Calculated properties

With DFT (LDA), we obtain for WPt4Cu3 (I4/mmm) a density of states within about 0.2 eV of the Fermi level of 0.541 states/eV per atom.